Relaxed structures from a DFT study of interstitial Mg at the threading mixed (a+c) dislocation in AlN (P63mc)

They can include metastable forms and reference structures, such as a clean host or a free molecule. Learned potentials proposed many of the starting structures, and made any amorphous part.

The defect in the dipole's cell (Al336MgN336, charge +2), relaxed in r2SCAN:
673
Lattice="18.421 -18.8895 1.8583 18.7425 18.8895 -2.6399 0 0 9.9566" pbc="T T T"
N 13.573 11.776 -1.675
N 22.901 11.66 -1.542
Al 27.474 7.259 -1.413
N 16.729 11.734 -1.442
N 19.845 11.697 -1.41
Al 25.933 9.87 -1.273
N 21.578 14.378 -1.264
N 18.506 14.417 -1.205
N 15.386 14.483 -1.243
Al 24.429 7.219 -1.082
Al 13.512 9.915 -1.135
Al 26.06 4.593 -1.044
Al 15.115 7.193 -0.991
Al 22.877 9.878 -0.998
Al 24.466 12.53 -1.018
Al 18.261 7.21 -0.879
Al 21.365 7.206 -0.909
Al 16.668 9.906 -0.922
Al 19.794 9.892 -0.881
Al 15.175 12.626 -0.871
N 20.405 17.102 -0.949
N 17.324 17.154 -0.91
Al 16.832 4.513 -0.797
Al 19.952 4.521 -0.77
Al 23.025 4.531 -0.844
Al 18.323 12.593 -0.763
Al 21.42 12.572 -0.809
Al 24.826 1.874 -0.678
Al 27.883 2.04 -0.737
Al 34.524 1 -0.591
Al 31.453 1.202 -0.577
Al 18.67 1.822 -0.584
Al 21.753 1.827 -0.608
Al 29.564 -0.461 -0.488
Al 17.014 15.331 -0.529
Al 20.105 15.288 -0.547
Al 26.578 -0.747 -0.399
N 31.843 4.652 -0.319
Al 18.931 18.014 -0.237
Al 9.444 0.456 -0.07
Al 33.404 3.696 -0.072
N 7.093 4.412 -0.011
Al 6.56 0.783 0.062
Al 3.508 0.872 0.078
Al 13.174 -3.678 0.225
Al 28.586 -3.459 0.154
N 28.966 4.66 0.331
N 8.829 7.088 0.302
Al 5.43 3.538 0.395
N 30.488 -4.248 0.482
N 10.375 4.267 0.481
N 27.428 7.264 0.463
N 10.393 9.889 0.458
Al 30.394 -6.215 0.644
N 8.722 -4.659 0.628
Al 8.621 3.43 0.605
N 25.893 9.891 0.61
Al 11.764 -6.364 0.7
Al 30.528 3.906 0.746
Al 7.187 6.198 0.702
N 11.964 7.11 0.66
N 7.174 -7.267 0.788
N 26.049 4.566 0.836
N 24.41 7.217 0.804
N 13.534 9.914 0.783
Al 29.004 6.431 0.881
N 15.131 7.184 0.921
N 22.85 9.893 0.894
N 24.413 12.568 0.869
Al 10.253 -9.007 0.97
Al 10.275 -3.859 0.992
N 32.663 -1.581 0.996
N 13.677 4.41 0.965
N 23.035 4.518 1.048
Al 10.359 6.115 1.046
N 18.27 7.207 1.024
N 21.362 7.204 0.986
Al 27.466 9.025 1.034
N 16.672 9.918 0.986
N 19.783 9.904 1.018
N 15.172 12.65 1.035
N 27.945 1.961 1.137
N 16.853 4.494 1.11
N 19.969 4.508 1.13
N 18.299 12.617 1.139
N 21.38 12.6 1.087
Al 8.746 -6.404 1.198
N 5.83 -4.57 1.169
Al 32.288 -3.421 1.152
N 24.852 1.85 1.223
Al 11.935 8.954 1.206
N 34.508 1.037 1.312
N 31.453 1.348 1.295
N 12.5 1.613 1.326
N 15.601 1.765 1.309
N 18.693 1.804 1.318
N 21.777 1.811 1.292
Al 25.974 6.36 1.306
N 20.044 15.325 1.349
N 29.559 -0.511 1.369
Al 27.604 3.754 1.4
Al 13.556 6.251 1.423
Al 24.408 8.994 1.37
Al 13.551 11.718 1.405
N 16.955 15.355 1.369
N 7.799 -1.963 1.499
N 20.494 -0.9 1.519
N 23.553 -0.881 1.5
N 26.549 -0.756 1.469
Al 12.157 3.439 1.54
Al 22.921 6.315 1.545
Al 15.089 9.001 1.476
Al 22.919 11.655 1.547
N 4.736 -1.831 1.615
N 11.316 -1.331 1.627
N 14.344 -0.993 1.627
N 17.423 -0.915 1.559
Al 24.595 3.655 1.642
Al 16.717 6.308 1.603
Al 19.837 6.312 1.638
Al 18.23 9.005 1.596
Al 21.336 8.991 1.56
Al 16.717 11.708 1.634
N 22.318 -14.391 1.717
N 19.199 -14.34 1.736
Al 7.392 -3.743 1.729
N 19.212 -3.61 1.739
N 22.277 -3.609 1.707
N 25.306 -3.56 1.722
Al 34.293 -0.797 1.672
Al 15.317 3.582 1.716
Al 19.846 11.68 1.67
N 18.875 18.053 1.659
Al 31.324 -0.529 1.806
N 9.415 0.488 1.792
Al 18.444 3.615 1.774
Al 21.537 3.619 1.751
N 33.374 3.777 1.796
Al 15.326 14.438 1.751
Al 21.569 14.356 1.818
N 16.131 -14.281 1.892
N 20.921 -11.69 1.871
N 24.068 -11.747 1.929
N 19.416 -8.997 1.949
N 22.535 -9.026 1.924
N 17.829 -6.31 1.949
N 20.92 -6.318 1.861
N 24.041 -6.319 1.897
N 16.159 -3.632 1.852
Al 23.348 0.936 1.932
Al 26.438 1.059 1.897
Al 18.493 14.382 1.857
Al 18.86 -17.973 1.975
N 17.821 -11.651 1.968
N 25.672 -9.055 2.046
N 27.171 -6.335 2.04
Al 4.412 -3.639 1.992
N 28.328 -3.404 2.026
N 6.565 0.823 1.95
Al 14.123 0.836 2.005
N 3.519 0.9 1.975
Al 17.187 0.901 1.985
Al 20.265 0.913 1.967
Al 29.606 1.423 1.953
N 16.331 -8.985 2.12
N 13.146 -3.757 2.091
Al 28.151 -1.479 2.055
Al 33.05 1.995 2.085
Al 20.391 17.075 2.125
Al 20.731 -15.295 2.225
N 14.753 -11.618 2.237
N 14.77 -6.341 2.173
Al 18.99 -1.799 2.197
Al 22.053 -1.793 2.165
Al 25.111 -1.738 2.172
Al 11.174 0.525 2.175
Al 17.321 17.118 2.155
Al 17.662 -15.252 2.31
Al 26.792 -4.531 2.326
Al 15.933 -1.822 2.274
Al 9.488 -1.482 2.333
Al 6.354 -1.012 2.285
N 5.45 3.575 2.302
Al 22.463 -12.623 2.426
N 13.261 -8.973 2.437
Al 17.717 -4.507 2.441
Al 20.764 -4.509 2.361
Al 23.819 -4.498 2.378
Al 12.895 -1.967 2.389
Al 3.261 -0.92 2.353
Al 19.365 -12.58 2.452
Al 20.968 -9.907 2.505
Al 19.387 -7.204 2.513
Al 22.478 -7.222 2.479
N 30.416 -6.274 2.533
N 8.638 3.442 2.497
N 30.403 3.702 2.515
Al 16.31 -12.538 2.639
Al 17.889 -9.881 2.611
Al 24.082 -9.949 2.551
Al 25.598 -7.245 2.587
N 11.712 -6.34 2.578
Al 14.708 -4.55 2.643
N 7.215 6.222 2.611
N 11.718 -11.596 2.655
Al 27.228 -9.972 2.747
Al 16.333 -7.203 2.681
Al 8.198 1.597 2.655
Al 5.119 1.746 2.666
Al 2.041 1.804 2.678
N 10.203 -8.991 2.849
N 10.144 -3.655 2.764
Al 31.962 4.619 2.797
N 28.951 6.382 2.756
Al 14.832 -9.853 2.868
Al 28.758 -7.178 2.873
Al 30.571 -4.44 2.878
N 27.42 8.993 2.916
Al 13.285 -12.48 3.024
Al 13.291 -7.203 3
N 10.414 6.125 2.969
N 8.688 -6.356 3.076
Al 11.701 -4.549 3.095
N 32.223 -3.482 3.061
Al 7.098 4.373 3.053
N 11.964 8.967 3.123
N 25.929 6.316 3.192
Al 11.785 -9.843 3.256
N 27.523 3.663 3.268
N 13.582 6.247 3.333
N 24.373 8.971 3.258
N 13.535 11.82 3.302
Al 10.262 -7.239 3.443
N 12.14 3.452 3.432
Al 29.058 4.651 3.421
N 22.888 6.286 3.438
Al 8.798 7.075 3.366
N 15.094 9.026 3.386
N 22.902 11.658 3.436
N 24.547 3.605 3.533
N 16.711 6.303 3.508
N 19.816 6.297 3.537
N 18.224 9.013 3.499
N 21.318 8.983 3.455
Al 10.35 9.884 3.529
N 16.716 11.747 3.544
N 7.287 -3.658 3.593
N 34.246 -0.78 3.559
N 15.298 3.565 3.623
N 21.5 3.586 3.649
Al 10.415 4.292 3.565
Al 27.472 7.259 3.562
N 19.846 11.692 3.568
Al 8.841 -4.618 3.747
N 31.328 -0.582 3.668
N 18.415 3.591 3.677
Al 11.944 7.12 3.719
Al 25.933 9.87 3.704
N 21.592 14.375 3.711
N 15.412 14.517 3.692
N 23.324 0.895 3.836
N 26.431 0.993 3.806
N 29.555 1.279 3.84
Al 13.494 9.936 3.849
N 18.547 14.403 3.759
N 18.861 -17.946 3.874
Al 7.221 -7.248 3.886
N 4.337 -3.592 3.882
Al 28.302 -3.411 3.915
N 28.152 -1.553 3.929
N 14.098 0.802 3.9
N 17.157 0.868 3.884
N 20.234 0.879 3.868
Al 26.058 4.589 3.931
Al 24.428 7.218 3.896
Al 32.671 -1.707 4.037
N 11.154 0.556 4.049
N 33.009 2.034 3.973
Al 13.652 4.453 4.026
Al 15.11 7.2 3.987
Al 22.876 9.877 3.981
Al 24.467 12.53 3.96
N 20.417 17.1 4.027
N 20.742 -15.269 4.126
N 18.96 -1.832 4.096
N 22.038 -1.825 4.069
N 25.129 -1.781 4.081
Al 23.025 4.53 4.136
Al 18.259 7.212 4.1
Al 21.364 7.205 4.07
Al 16.661 9.914 4.056
Al 19.794 9.89 4.098
Al 15.156 12.656 4.102
N 17.351 17.159 4.067
N 17.659 -15.225 4.204
N 15.896 -1.862 4.169
N 9.432 -1.379 4.235
N 6.293 -0.957 4.187
Al 27.924 2.027 4.243
Al 16.83 4.515 4.181
Al 19.951 4.522 4.209
Al 18.327 12.587 4.214
Al 21.422 12.57 4.168
N 19.361 -12.563 4.348
N 22.475 -12.598 4.328
Al 5.846 -4.592 4.268
N 17.679 -4.535 4.334
N 20.748 -4.53 4.261
N 23.841 -4.516 4.286
N 26.881 -4.493 4.265
N 12.877 -2.022 4.266
N 3.2 -0.873 4.251
Al 24.831 1.876 4.312
N 20.963 -9.899 4.404
N 19.363 -7.213 4.408
N 22.472 -7.226 4.381
Al 29.598 -0.562 4.392
Al 34.504 0.977 4.367
Al 31.401 1.204 4.373
Al 12.501 1.68 4.396
Al 15.585 1.795 4.385
Al 18.671 1.823 4.395
Al 21.755 1.828 4.372
Al 17.119 15.333 4.441
Al 20.132 15.285 4.431
N 16.29 -12.516 4.525
N 17.867 -9.876 4.502
N 24.097 -9.934 4.457
N 25.619 -7.224 4.496
N 14.648 -4.587 4.526
N 8.145 1.663 4.545
Al 17.388 -17.034 4.602
N 16.291 -7.217 4.569
N 29.904 -4.272 4.637
Al 7.747 -2.039 4.599
Al 17.407 -0.89 4.638
Al 20.477 -0.882 4.599
Al 23.545 -0.864 4.582
Al 26.596 -0.754 4.575
N 1.988 1.845 4.576
N 5.074 1.793 4.564
N 27.256 -9.969 4.663
Al 4.711 -1.863 4.693
Al 11.291 -1.207 4.723
Al 14.332 -0.949 4.704
N 31.917 4.732 4.651
Al 18.955 18.018 4.744
Al 19.245 -14.37 4.818
Al 22.343 -14.418 4.792
N 14.792 -9.86 4.752
N 28.765 -7.163 4.779
Al 19.202 -3.593 4.821
Al 22.268 -3.592 4.796
Al 25.358 -3.561 4.838
N 13.24 -12.5 4.898
Al 20.939 -11.701 4.95
N 13.233 -7.233 4.883
Al 20.909 -6.306 4.939
Al 16.159 -3.604 4.939
Al 9.444 0.456 4.908
Al 33.419 3.704 4.895
Al 16.211 -14.307 4.987
Al 24.065 -11.756 5
Al 19.429 -8.991 5.031
Al 22.527 -9.024 5
Al 17.835 -6.294 5.032
Al 24.011 -6.312 4.965
N 11.617 -4.629 4.962
Al 6.559 0.783 5.04
N 7.094 4.414 4.968
Al 17.864 -11.658 5.055
N 11.737 -9.871 5.137
Al 25.654 -9.045 5.117
Al 27.132 -6.238 5.128
Al 3.506 0.871 5.055
Al 16.363 -8.974 5.208
Al 13.174 -3.678 5.203
Al 14.82 -11.622 5.325
N 10.203 -7.273 5.321
Al 14.793 -6.316 5.268
N 28.939 4.716 5.283
N 8.831 7.095 5.284
Al 5.431 3.539 5.373
N 27.416 7.282 5.442
N 10.397 9.901 5.445
Al 13.308 -8.975 5.532
Al 30.272 -6.198 5.513
N 10.376 4.269 5.46
N 8.723 -4.66 5.606
Al 8.622 3.432 5.583
Al 30.55 4.105 5.633
N 11.965 7.114 5.637
N 25.888 9.898 5.589
Al 11.764 -6.363 5.678
Al 7.19 6.202 5.682
Al 11.783 -11.608 5.754
N 7.174 -7.268 5.765
N 26.045 4.571 5.812
N 24.407 7.219 5.782
N 13.534 9.928 5.76
N 24.411 12.571 5.847
Al 10.251 -9.007 5.946
N 13.678 4.412 5.942
Al 28.993 6.472 5.855
N 15.13 7.188 5.898
N 22.849 9.894 5.872
Al 10.275 -3.859 5.968
Al 29.81 -3.09 5.98
N 32.733 -1.518 5.968
N 23.042 4.512 6.028
Al 10.361 6.118 6.024
N 18.27 7.208 6.002
N 21.363 7.203 5.965
Al 27.461 9.038 6.014
N 16.671 9.921 5.962
N 19.782 9.904 5.997
N 15.174 12.686 6.01
N 5.835 -4.572 6.146
N 28.046 1.973 6.14
N 16.854 4.495 6.088
N 19.973 4.507 6.108
N 18.301 12.622 6.117
N 21.38 12.602 6.064
Al 8.745 -6.404 6.176
N 29.744 -1.26 6.162
N 24.899 1.832 6.21
Al 11.939 8.96 6.182
N 34.521 1.055 6.271
N 31.375 1.273 6.284
N 12.501 1.614 6.304
N 15.605 1.765 6.288
N 18.701 1.803 6.297
N 21.796 1.806 6.272
Al 25.97 6.365 6.284
Al 24.405 8.996 6.349
Al 13.526 11.753 6.348
N 20.055 15.327 6.328
N 16.993 15.364 6.336
Al 27.603 3.774 6.357
Al 13.557 6.253 6.401
N 17.329 -16.999 6.497
Al 32.817 -3.223 6.5
N 7.801 -1.963 6.477
N 17.431 -0.915 6.537
N 20.515 -0.902 6.499
N 23.602 -0.89 6.48
N 26.705 -0.82 6.48
Al 12.159 3.439 6.518
Al 22.922 6.312 6.523
Al 15.087 9.007 6.453
Al 21.336 8.99 6.539
Al 22.918 11.656 6.526
N 4.742 -1.831 6.592
N 11.319 -1.33 6.605
N 14.348 -0.992 6.605
Al 24.605 3.645 6.621
Al 16.716 6.309 6.581
Al 19.838 6.311 6.616
Al 18.23 9.006 6.574
Al 16.715 11.709 6.606
Al 19.846 11.68 6.649
N 18.884 18.058 6.639
N 22.319 -14.389 6.696
N 19.202 -14.341 6.714
Al 7.395 -3.744 6.707
N 19.23 -3.609 6.719
N 22.327 -3.609 6.696
Al 34.358 -0.744 6.66
Al 15.319 3.582 6.695
Al 21.543 3.616 6.729
N 20.924 -11.689 6.849
N 20.928 -6.315 6.839
N 16.166 -3.631 6.83
N 25.488 -3.59 6.758
Al 31.3 -0.545 6.798
N 9.416 0.489 6.77
Al 18.447 3.614 6.752
N 33.361 3.752 6.765
Al 15.422 14.418 6.841
Al 21.575 14.356 6.8
Al 18.853 -17.977 6.949
N 16.149 -14.276 6.873
N 24.072 -11.741 6.908
N 17.829 -11.647 6.947
N 19.421 -8.993 6.928
N 22.539 -9.021 6.904
N 17.835 -6.306 6.926
N 24.051 -6.321 6.869
N 6.567 0.824 6.928
Al 20.277 0.912 6.945
Al 23.377 0.929 6.909
Al 26.522 1.032 6.862
Al 18.515 14.382 6.854
N 25.683 -9.039 7.026
Al 4.421 -3.64 6.97
Al 14.125 0.836 6.983
N 3.521 0.901 6.952
Al 17.192 0.901 6.963
Al 33.043 1.965 7.036
N 16.34 -8.974 7.097
N 27.202 -6.271 7.053
N 13.149 -3.755 7.069
Al 22.084 -1.792 7.146
Al 25.178 -1.752 7.145
Al 29.759 1.942 7.084
Al 17.332 17.129 7.149
Al 20.396 17.076 7.109
Al 20.733 -15.295 7.203
N 14.779 -11.59 7.209
N 14.774 -6.338 7.151
Al 19.003 -1.798 7.175
Al 11.175 0.525 7.153
Al 17.667 -15.257 7.286
Al 20.793 -4.506 7.339
Al 23.91 -4.501 7.346
N 28.691 -3.541 7.272
Al 15.939 -1.821 7.252
Al 28.2 -1.692 7.265
Al 9.491 -1.484 7.312
Al 6.358 -1.012 7.263
Al 3.27 -0.919 7.331
N 5.451 3.576 7.28
Al 19.37 -12.581 7.43
Al 22.467 -12.62 7.404
N 13.266 -8.966 7.415
N 30.423 -6.217 7.416
Al 17.727 -4.503 7.419
Al 12.897 -1.965 7.366
N 30.393 3.712 7.391
Al 20.972 -9.904 7.483
Al 24.09 -9.939 7.527
Al 19.393 -7.199 7.49
Al 22.489 -7.214 7.458
N 8.639 3.443 7.476
Al 16.319 -12.533 7.615
N 11.727 -11.582 7.637
Al 17.894 -9.877 7.588
Al 25.623 -7.214 7.551
N 11.713 -6.337 7.556
Al 14.712 -4.547 7.621
Al 27.105 -4.47 7.555
Al 8.199 1.598 7.633
Al 5.121 1.746 7.644
N 7.218 6.225 7.59
Al 27.234 -9.96 7.73
Al 16.339 -7.197 7.659
N 10.145 -3.652 7.74
Al 2.045 1.806 7.656
N 28.956 6.375 7.734
Al 14.843 -9.836 7.846
N 10.201 -8.986 7.827
Al 28.816 -7.14 7.83
Al 31.977 4.593 7.783
N 10.416 6.125 7.946
N 27.422 8.993 7.896
Al 13.319 -12.426 8.002
Al 13.294 -7.197 7.978
Al 7.099 4.374 8.031
N 8.688 -6.353 8.054
Al 11.702 -4.546 8.072
N 11.977 8.957 8.1
Al 11.788 -9.829 8.233
N 32.405 -3.34 8.234
N 27.533 3.677 8.231
N 25.93 6.318 8.169
N 24.373 8.973 8.237
N 13.585 6.243 8.312
Al 8.802 7.078 8.343
Al 10.262 -7.234 8.421
Mg 30.587 -4.379 8.355
N 12.14 3.451 8.41
Al 29.063 4.664 8.433
N 22.889 6.287 8.416
N 15.107 9.011 8.363
N 21.318 8.984 8.433
N 34.272 -0.734 8.545
N 24.551 3.605 8.51
Al 10.415 4.291 8.542
N 16.714 6.299 8.485
N 19.818 6.295 8.515
N 18.229 9.009 8.476
Al 10.378 9.889 8.5
N 7.288 -3.657 8.572
N 15.299 3.563 8.601
N 21.501 3.585 8.627
Al 8.842 -4.616 8.726
N 31.28 -0.556 8.661
N 18.416 3.59 8.655
Al 11.946 7.114 8.698
N 20.233 0.878 8.845
N 23.322 0.892 8.809
N 26.428 0.984 8.755
N 29.576 1.371 8.835
N 18.865 -17.944 8.851
Al 7.22 -7.243 8.865
N 4.34 -3.591 8.86
N 14.098 0.801 8.878
N 17.157 0.867 8.861
N 33.028 2.033 8.92
N 22.041 -1.827 9.045
N 25.131 -1.782 9.039
N 11.155 0.556 9.027
Al 13.653 4.45 9.004
N 20.743 -15.268 9.104
N 15.897 -1.863 9.147
N 18.961 -1.834 9.073
N 28.204 -1.627 9.141
Al 32.694 -1.598 9.073
N 17.66 -15.223 9.182
Al 5.847 -4.591 9.247
N 20.758 -4.532 9.236
N 23.877 -4.525 9.244
N 12.877 -2.022 9.244
N 9.432 -1.379 9.214
N 6.294 -0.956 9.165
N 3.203 -0.872 9.23
N 19.36 -12.563 9.326
N 22.475 -12.597 9.306
N 17.681 -4.537 9.311
N 20.964 -9.898 9.382
N 24.1 -9.933 9.434
N 19.365 -7.213 9.386
N 22.481 -7.223 9.362
Al 12.501 1.679 9.375
Al 15.584 1.794 9.363
N 16.283 -12.525 9.503
N 17.865 -9.879 9.481
N 16.29 -7.221 9.548
N 25.635 -7.225 9.463
N 14.648 -4.588 9.504
N 27.068 -4.464 9.491
N 8.146 1.663 9.523
N 5.075 1.793 9.542
Al 17.396 -17.025 9.581
N 27.267 -9.958 9.646
Al 7.748 -2.038 9.578
Al 17.408 -0.891 9.615
Al 20.478 -0.884 9.576
Al 23.545 -0.865 9.558
N 1.992 1.847 9.554
N 14.789 -9.87 9.733
Al 4.713 -1.862 9.672
Al 11.291 -1.208 9.701
Al 14.332 -0.95 9.682
Al 19.244 -14.368 9.797
Al 22.344 -14.417 9.77
N 28.855 -7.133 9.762
Al 19.206 -3.595 9.797
Al 22.283 -3.598 9.76
Al 25.374 -3.549 9.794
N 13.233 -12.525 9.881
Al 20.938 -11.701 9.927
N 13.233 -7.234 9.861
Al 20.913 -6.307 9.916
Al 24.026 -6.312 9.942
N 11.615 -4.63 9.94
Al 16.161 -3.605 9.916
Al 16.202 -14.319 9.961
Al 24.065 -11.756 9.977
Al 17.86 -11.662 10.033
Al 19.428 -8.993 10.009
Al 22.529 -9.023 9.977
Al 17.835 -6.296 10.011
N 11.737 -9.874 10.113
Al 25.656 -9.047 10.092
Al 27.174 -6.31 10.102
Al 16.361 -8.979 10.188
Al 14.793 -6.317 10.247
Al 14.816 -11.633 10.312
N 10.203 -7.274 10.299
Al 13.307 -8.976 10.512
Al 11.784 -11.608 10.736
N 17.341 -16.989 11.477
